Simulation summary

isolated platinum adatom on TiN(111) with NH groups filling all nitrogen sites of the next growth layer by RPBE (remark: the same calculation in r2SCAN+rVV10 missed its lab check on metal adatoms; a lower site may have been missed; the adatom is metastable, as it's lower once it enters or rearranges the surface; it has partly or wholly broken a bond of the surface; an idealized termination) → Ead, free-atom reference (negative for exothermic adsorption) -1.380 eV
a single W adatom on Cu(100) with Co in a quarter of its top layer by GGA-PBEsol (remark: the same calculation in r2SCAN+rVV10 missed its lab check on metal adatoms; a lower site may have been missed; the adatom is metastable, as it's lower once it enters or rearranges the surface; functionals disagree on its spin; the added element's arrangement is assumed) → Ead, free-atom reference (negative for exothermic adsorption) -5.696 eV
single tungsten adatom on Ru(0001) whose surface layer is a quarter Ga by RPBE (remark: the same calculation in r2SCAN+rVV10 missed its lab check on metal adatoms; the added element's arrangement is assumed) → Ead, free-atom reference (negative for exothermic adsorption) -6.126 eV
a single Pb adatom on Ir(100) by GGA-PBEsol (remark: the same calculation in r2SCAN+rVV10 missed its lab check on metal adatoms) → Ead, free-atom reference (negative for exothermic adsorption) -5.519 eV
lone Pd adatom on bare wurtzite ZnO(10-10) by HSE06+D3(BJ)//r2SCAN+rVV10 (remark: the same calculation in r2SCAN+rVV10 missed its lab check on metal adatoms) → Ead, free-atom reference (negative for exothermic adsorption) -1.755 eV
single tungsten adatom on Al(111) whose surface layer is a quarter Pt by r2SCAN+rVV10 (remark: this method missed its lab check on metal adatoms; the adatom is metastable, as it's lower once it enters or rearranges the surface; the added element's arrangement is assumed) → Ead, free-atom reference (negative for exothermic adsorption) -3.448 eV
isolated Al adatom on monolayer MoS2 under 3% biaxial tensile strain by GGA-PBEsol (remark: the same calculation in r2SCAN+rVV10 missed its lab check on metal adatoms) → Ead, free-atom reference (negative for exothermic adsorption) -2.017 eV
H monomer on Hf(0001) by r2SCAN+rVV10 (remark: not checked against measurements; the slab's magnetism may be an artefact) → Ead, free-atom reference (negative for exothermic adsorption) -3.631 eV
isolated Ti adatom on monolayer WS2 under 3% biaxial tensile strain by GGA-PBEsol (remark: the same calculation in r2SCAN+rVV10 missed its lab check on metal adatoms; a closer site of lower spin may have been missed) → Ead, free-atom reference (negative for exothermic adsorption) -2.667 eV
Sn monomer on Mo(211) by r2SCAN+rVV10 (remark: this method missed its lab check on metal adatoms; the slab's magnetism may be an artefact) → Ead, free-atom reference (negative for exothermic adsorption) -5.304 eV
a single Ga adatom on Au(111) by r2SCAN+rVV10 (remark: this method missed its lab check on metal adatoms) → Ead, free-atom reference (negative for exothermic adsorption) -3.037 eV
one adsorbed H atom on the bare (110) surface of RuO2 by RPBE (remark: not checked against measurements; the slab's magnetism may be an artefact) → Ead, free-atom reference (negative for exothermic adsorption) -3.237 eV